Within r2SCAN, orthorhombic Nb3GeC (Cmcm, No. 63) is found to have a shear elastic modulus of 111 GPa and a tensile modulus of 285 GPa.

tetragonal Cd2GeS4 (I-4, No. 82) was studied in r2SCAN+rVV10, where its shear elastic modulus equals 19 GPa and its tensile modulus equals 50 GPa.

tetragonal CuRh2O4 was studied in r2SCAN, where its shear elastic modulus equals 48 GPa and its tensile modulus equals 132 GPa.

Within r2SCAN, Cu2GaTe3 (Cc) is found to have a shear elastic modulus of 21 GPa and a tensile modulus of 55 GPa.

Within r2SCAN, orthorhombic HoRuSi (Pnma, No. 62) is found to have a shear elastic modulus of 58 GPa and a tensile modulus of 154 GPa.

Within r2SCAN+rVV10, orthorhombic Cs2Pd3Se4 (Fmmm, No. 69) is found to have a shear elastic modulus of 11 GPa and a tensile modulus of 29 GPa.

tetragonal SrTe3O8 (P4_2/m, No. 84) was studied in r2SCAN, where its shear elastic modulus equals 30 GPa and its tensile modulus equals 81 GPa.

cubic MgNi4Pt (F-43m, No. 216) was studied in r2SCAN, where its shear elastic modulus equals 82 GPa and its tensile modulus equals 214 GPa.

monoclinic KBaGdMo3O12 (C2, No. 5) was studied in r2SCAN+U, where its shear elastic modulus equals 29 GPa and its tensile modulus equals 75 GPa.

MgHg12 (Im-3) was studied in PBEsol, where its shear elastic modulus equals 5 GPa and its tensile modulus equals 14 GPa.

rhombohedral Na8Si7O18 (R-3m, No. 166) was studied in r2SCAN, where its shear elastic modulus equals 72 GPa and its tensile modulus equals 182 GPa.

Within r2SCAN+rVV10, orthorhombic KTlS3 (Cmc2_1, No. 36) is found to have a shear elastic modulus of 10.7 GPa and a tensile modulus of 27.8 GPa.